First-principles data

r2SCAN gives an O atom (bonded to 1 Ga and 2 Zn; 3.09 Å from the defect) at interstitial H (charge -1; as H on metal; nearest metals Ga at 1.7 Å, Zn at 1.8 Å, Zn at 2.1 Å, Zn at 3.3 Å and Ga at 3.7 Å) in a-InGaZnO4 (low density, 5.53 g/cc) (remark: such values missed their lab check; a learned potential made the glass; usually not the lowest form at this charge; includes a lasting rearrangement of the glass) a nuclear quadrupole coupling constant C_Q of ¹⁷O of 4.79 MHz and an EFG tensor asymmetry of 0.64.